Simulation summary

[PET-OMat-S (machine-learned potential)] tetragonal Co2GeLuSn in I4mm: softest optical mode frequency at q = 0 (negative if unstable) = 83.10 cm-1
[MACE-MPA-0 (machine-learned potential)] trigonal Ag2CuIn in P3m1: softest optical mode frequency at q = 0 (negative if unstable) = 52.27 cm-1
[DFT-PBE] α-germanium telluride in R3m, (10-10) in-plane biaxial strain of -2.4%: softest optical mode frequency at q = 0 (negative if unstable) = 74.13 cm-1
[rev-vdW-DF2] BAs in P63/mmc: softest optical mode frequency at q = 0 (negative if unstable) = 31.44 cm-1
[SevenNet-0 (machine-learned potential)] rutile-type iron(II) fluoride, uniaxial strain ∥ [001]: +1%, transverse dimensions constant: softest optical mode frequency at q = 0 (negative if unstable) = 86.78 cm-1
[MACE-MPA-0 (machine-learned potential)] cubic CdCs2F6Mo in Fm-3m: softest optical mode frequency at q = 0 (negative if unstable) = -46.17 cm-1
[DFT-PBE] LuSbO4 in P21212: softest optical mode frequency at q = 0 (negative if unstable) = 95.87 cm-1
[SevenNet-l3i5 (machine-learned potential)] CsCl-type ruthenium aluminide, uniaxial strain ∥ [001]: +2.4%, transverse dimensions constant: softest optical mode frequency at q = 0 (negative if unstable) = 216.4 cm-1
[SevenNet-0 (machine-learned potential)] rhombohedral ordered Sn0.25Si0.75O2 in R3m: softest optical mode frequency at q = 0 (negative if unstable) = -197.8 cm-1
[DFT-PBE] Ge3Si in P3m1, +3.6% shear strain between [1-100] and [0001]: softest optical mode frequency at q = 0 (negative if unstable) = 62.50 cm-1
[MACE-MPA-0 (machine-learned potential)] rutile germanium dioxide, (110) in-plane biaxial strain of +0.75%: softest optical mode frequency at q = 0 (negative if unstable) = 163.6 cm-1
[SevenNet-0 (machine-learned potential)] MgZnF4 in I41/amd: softest optical mode frequency at q = 0 (negative if unstable) = -158.2 cm-1